Calculated properties

- B2 Mo1 Ta1(210) surface (space group P2₁/m): r2SCAN N₂ adsorption energy ΔE_ads in the molecular state from r2SCAN -0.77 eV
- Ga4 Y1 Zr1(001) surface (space group I-4m2): r2SCAN N₂ adsorption energy ΔE_ads in the molecular state from r2SCAN -0.90 eV
- Ge2 La3 Si1(010) surface (space group Pnma): r2SCAN N₂ adsorption energy ΔE_ads in the molecular state from r2SCAN -1.06 eV
- Fe1 Mn2(103) surface (space group I4/mmm): r2SCAN N₂ adsorption energy ΔE_ads in the molecular state from r2SCAN -1.16 eV
- Rh2 Y1(10-10) surface (space group P6₃/mmc): r2SCAN N₂ adsorption energy ΔE_ads in the molecular state from r2SCAN -1.58 eV
- Y2GeSi (space group P21/m), (001) surface: r2SCAN N₂ adsorption energy ΔE_ads in the molecular state from r2SCAN -0.92 eV
- H1 La1 Ru1 Sn1(001) surface (space group Pnma): r2SCAN N₂ adsorption energy ΔE_ads in the molecular state from r2SCAN -0.25 eV